DFT results

The (100) surface of Hf2ZrCN2 in Immm (9.7 Å film) was studied in r²SCAN+SOC, where its calculated bandgap equals 0.00 eV.

A (001)-oriented slab of CuPd3Ba3 (film thickness ~15 Å, plane indexed on the ordered lattice, Pt replacing the outermost Pd atoms) was studied in HSEsol+SOC, where its WF equals 2.39 eV.

The Cd_As defect (6-fold site) in As2SSe2 in C2/m, No. 12 (1 out of 12) was studied in r²SCAN+D3(BJ), where its length of lattice vector a equals 13.63 Å, its b-axis length equals 3.647 Å, its unit-cell edge length c equals 9.547 Å, its ⟨d⟩ from the doped site to its 6 NNs equals 2.725 Å and its ΔV_atom/V_atom equals -0.361 %.

V5Pd7 in C2/m was studied in MEAM (force field), where its bulk modulus equals 220 GPa.